| Formula | Functional | Remark | Mass density (ρ) [g/cm³] |
|---|---|---|---|
| Fe0.65B0.24Ni0.11 metallic glass | r2SCAN meta-GGA | a learned potential made the glass | 7.40 |